First-principles data

With MS1, we obtain for the Zn_Mn defect in NiCo5Mn2 (space group No. 65) (1 out of 8) a density of states N(E) averaged over approximately E_F ± 0.4 eV of 0.843 states/eV per atom, a spin polarization near the Fermi level of -11.55 %, a net spin magnetization integrated over the cell of 57.26 μ_B and a maximum atom-resolved spin moment of 3.209 μ_B.
With SOGGA, we obtain for Bi substituting for Sn in Ba2ZrSnO6 (space group Fm-3m) (1 in 4) a substitution energy of 3.31 eV.
Calculations on GaZr2Y (space group No. 63) with DFT (PBEsol) yield a θ_D from elastic constants of 263.4 K.
With DFT (PBEsol), we obtain for Cd3Mg2SSe4 (space group No. 160) (remark: without LO-TO splitting) a maximum zone-center phonon frequency (no LO-TO splitting) of 320 1/cm.
Calculations on the (010) face of Sn3Au3Ca (space group No. 11) (7.0 Å slab) with DFT (PBEsol) yield a density of states N(E) averaged over approximately E_F ± 0.2 eV of 0.324 states/eV per atom.
Calculations on the (100) face of PbSr2Ge2 (space group No. 65) (8.1 Å slab) with HSE06 hybrid DFT yield a density of states N(E) averaged over approximately E_F ± 0.2 eV of 0.582 states/eV per atom.
With HSE06 hybrid DFT, we obtain for a neutral O vacancy (site 2 of 2) in RbC3O3 (space group C2/m) (28-atom cell) a calculated max. energy gap near E_F of 2.677 eV, a calculated energy gap between occupied and unoccupied states of 1.399 eV, a net spin magnetization integrated over the cell of 2 μ_B and a maximum atom-resolved spin moment of 0.534 μ_B.
With mTASK, we obtain for the (110) face of Ag2TiHf (space group No. 99) (9.4 Å slab) a workfunction of 3.78 eV.